Computed values

formula  symmetry  theory  result
Ba4As2Te  Pnma  r2SCAN+rVV10  density 4.92 g/cm³; energy above competing phases 38 meV/atom; cohesive energy 4.07 eV/atom
NiCu2Sn3 intermetallic  R-3c  r2SCAN  density 8.36 g/cm³; energy above competing phases 12 meV/atom; cohesive energy 3.74 eV/atom; states at Fermi level 0.33 per eV per atom
Ca23InPaW7O48  P1  r2SCANh  density 5.32 g/cm³; energy above competing phases 30 meV/atom
Rb15LiAg8Tb8Cl48  Fmm2  r2SCAN+rVV10  density 3.61 g/cm³; energy above competing phases 41 meV/atom